Simulation summary

single Ru adatom on one pseudomorphic layer of Co grown on Cu(100)
functional: transition-state theory on PBEsol
remark: not checked against measurements; the adatom is metastable, as it's lower once it enters or rearranges the surface; the added element's arrangement is assumed; the prefactor is assumed, and may be tenfold off
rate per path of exchange with a surface atom (25 °C): 3.5e+06 s⁻¹
rate per path of exchange with a surface atom (100 °C): 5.3e+07 s⁻¹
rate per path of exchange with a surface atom (250 °C): 1.2e+09 s⁻¹
rate per path of exchange with a surface atom (400 °C): 6.6e+09 s⁻¹

single Co adatom on the Co/Mo(110) surface alloy with 25% Co in the top layer
functional: transition-state theory on PBEsol
remark: not checked against measurements; the added element's arrangement is assumed; the prefactor is assumed, and may be tenfold off
rate per path of exchange with a surface atom (25 °C): 15000 s⁻¹
rate per path of exchange with a surface atom (100 °C): 700000 s⁻¹
rate per path of exchange with a surface atom (250 °C): 5.8e+07 s⁻¹
rate per path of exchange with a surface atom (400 °C): 6.7e+08 s⁻¹

single Ru adatom on one pseudomorphic layer of Ag grown on W(110)
functional: transition-state theory on RPBE with r²SCAN+rVV10's prefactor
remark: not checked against measurements; the clean slab's structure differs between functionals; the added element's arrangement is assumed; the prefactor is assumed, and may be tenfold off
rate per path of exchange with a surface atom (25 °C): 82000 s⁻¹
rate per path of exchange with a surface atom (100 °C): 2.6e+06 s⁻¹
rate per path of exchange with a surface atom (250 °C): 1.3e+08 s⁻¹
rate per path of exchange with a surface atom (400 °C): 1.1e+09 s⁻¹

a single W adatom on Ta(110) with Sn in a quarter of its top layer
functional: transition-state theory on RPBE with r²SCAN+rVV10's prefactor
remark: not checked against measurements; the added element's arrangement is assumed; the prefactor is assumed, and may be tenfold off
rate per path of exchange with a surface atom (25 °C): 0.19 s⁻¹
rate per path of exchange with a surface atom (100 °C): 95 s⁻¹
rate per path of exchange with a surface atom (250 °C): 110000 s⁻¹
rate per path of exchange with a surface atom (400 °C): 5.5e+06 s⁻¹